DFT results

r²SCAN predicts that TiRuOsGe (space group F-43m) has a bulk modulus B<sub>0</sub> of 264 GPa.